N on O's site in HfO2 (space group Pca21) (on the O site with 4 Hf neighbours at a mean 2.18 Å, net spin 0 μB at charge +5 and 1 μB at charge +4, in a metastable form at charge +5) was studied in HISS (remark: it has rearranged away from the named sites; one charge is never the lowest (negative U); an unsure charge correction; a lower structure may be missing; such values missed their lab check), where its photoluminescence linewidth at 0 K for recombination of a conduction-band electron with the defect in charge state +5 equals 0.59 eV.
A defect pair of a substitutional In dopant and a Ni interstitial defect in diamond cubic silicon (net spin 1 μB at charge 0 and 0 μB at charge -1, in a metastable form at charge 0) was studied in DFT-HSE06 (remark: such values missed their lab check), where its photoluminescence linewidth at 0 K for recombination of a conduction-band electron with the defect in charge state 0 equals 0.12 eV and its emission bandwidth at 0 K for hole capture by a center of charge -1 equals 0.11 eV.
A defect pair of a Ge atom occupying a Si lattice site and a C-site vacancy in 4H-silicon carbide (on the hexagonal site of Si and the quasi-cubic site of C, net spin 0 μB at charge 0 and 1 μB at charge -1, in a metastable form at charge -1) was studied in HISS (remark: such values missed their lab check), where its emission bandwidth at 0 K for hole capture by a center of charge -1 equals 0.40 eV.